Compound; Space group; System; Method; Remark; Energy of substitution [eV]
CaLa2CSn; P2/m; indium replacing tin (InSn), 1 out of 6; MS-PBEl; doubtful: it includes the strain energy of another functional's geometry; 1.0